DFT results

* SrRuO3 (space group Pnma): TPSS near-Fermi-level density of states (DOS, window half-width ≈ 0.4 eV) 0.848 states/eV per atom
* TaNbP2 (space group Pmm2): PBEsol near-Fermi-level density of states (DOS, window half-width ≈ 0.4 eV) 0.235 states/eV per atom
* CoPtSi2 (space group Pm), at 12 GPa: AM05 near-Fermi-level density of states (DOS, window half-width ≈ 0.4 eV) 0.242 states/eV per atom
* HfO$_8$V$_3$ (space group Pmmm), same cell size and shape as TiV$_3$O$_8$: r²SCAN near-Fermi-level density of states (DOS, window half-width ≈ 0.4 eV) 0.433 states/eV per atom, spin polarization around the Fermi energy 99.51 %, maximum local spin moment 1.143 μB
* Hf2ZrTaO8 (space group Pmm2), +0.5% biaxial strain in the (001) plane: PBE (remark: doubtful) near-Fermi-level density of states (DOS, window half-width ≈ 0.4 eV) 0.292 states/eV per atom
* GeSi6C7 (space group R3m), at 1.5 GPa: rev-vdW-DF2 near-Fermi-level density of states (DOS, window half-width ≈ 0.4 eV) 0.206 states/eV per atom
* L12 NiPt$_3$ (space group Pm-3m): WC near-Fermi-level density of states (DOS, window half-width ≈ 0.4 eV) 1.490 states/eV per atom, maximum local spin moment 0.805 μB
* Ag3In2CoO6 (space group C2/m), on the lattice of Na3In2CoO6: LDA near-Fermi-level density of states (DOS, window half-width ≈ 0.4 eV) 0.368 states/eV per atom
* Al$_4$C$_4$Hf (space group P-3m1): r²SCAN near-Fermi-level density of states (DOS, window half-width ≈ 0.4 eV) 0.096 states/eV per atom
* T2-B$_2$SiV$_5$: TPSS near-Fermi-level density of states (DOS, window half-width ≈ 0.4 eV) 0.471 states/eV per atom
* AuIn$_4$Ni$_6$Pd (space group Pmm2): PBEsol near-Fermi-level density of states (DOS, window half-width ≈ 0.4 eV) 0.762 states/eV per atom
* Pa$_3$Sb$_4$ (space group I-43d), uniaxial strain ε = +0.5% along [110]: r²SCAN near-Fermi-level density of states (DOS, window half-width ≈ 0.4 eV) 2.242 states/eV per atom, ΔE vs. the undeformed cell 0.257 meV/atom, uniaxial tensile stress (negative in compression) 0.546 GPa
* CoFe (space group P-1): TPSS near-Fermi-level density of states (DOS, window half-width ≈ 0.4 eV) 0.772 states/eV per atom, spin polarization around the Fermi energy -56.65 %, maximum local spin moment 2.605 μB [experiment: Fe0.5Co0.5 (alloy): ordered moment = 2.9 μB (for Fe, neutron diffraction)]
* TiTaNbCo9 (space group P4mm): PBEsol near-Fermi-level density of states (DOS, window half-width ≈ 0.4 eV) 1.239 states/eV per atom
* skutterudite Os$_4$P$_{12}$Y: SCAN (remark: doubtful) near-Fermi-level density of states (DOS, window half-width ≈ 0.4 eV) 0.200 states/eV per atom
* monoclinic CoSb2 (space group P21/c): LDA near-Fermi-level density of states (DOS, window half-width ≈ 0.4 eV) 0.272 states/eV per atom
* H$_2$TiZr (space group Pmm2): PBE near-Fermi-level density of states (DOS, window half-width ≈ 0.4 eV) 0.646 states/eV per atom
* NbV3O8 (space group Cmmm), +3.38% shear strain between [001] and [010]: WC near-Fermi-level density of states (DOS, window half-width ≈ 0.4 eV) 0.443 states/eV per atom, spin polarization around the Fermi energy 82.14 %, maximum local spin moment 1.143 μB
* As$_3$Mn$_2$Rh$_2$Sb (space group Pm): PBE near-Fermi-level density of states (DOS, window half-width ≈ 0.4 eV) 0.590 states/eV per atom, maximum local spin moment 1.633 μB
* copper thiophosphate (Cu$_3$PS$_4$) (space group Pc): r²SCAN near-Fermi-level density of states (DOS, window half-width ≈ 0.4 eV) 0.456 states/eV per atom, relative energy vs. Pmn21 ordering 147.9 meV/atom
* CoPd (space group R-3m): LDA (remark: not the ground state) near-Fermi-level density of states (DOS, window half-width ≈ 0.4 eV) 1.658 states/eV per atom, maximum local spin moment 1.835 μB [experiment: CoPd (phase not stated): ordered moment = 1.97 μB (for Co, neutron diffraction)]
* CdMnSe$_2$ (space group R-3m), uniaxial strain ε = +1.5% along [0001]: PBEsol near-Fermi-level density of states (DOS, window half-width ≈ 0.4 eV) 0.151 states/eV per atom, maximum local spin moment 4.630 μB, ΔE vs. the undeformed cell 1.249 meV/atom, uniaxial tensile stress (negative in compression) 1.164 GPa
* S$_2$Se$_6$TiW$_3$ (space group Pm): GFN1-xTB (tight binding) near-Fermi-level density of states (DOS, window half-width ≈ 0.4 eV) 0.375 states/eV per atom
* CdMnSSe (space group R3m): PBEsol near-Fermi-level density of states (DOS, window half-width ≈ 0.4 eV) 0.182 states/eV per atom, maximum local spin moment 4.130 μB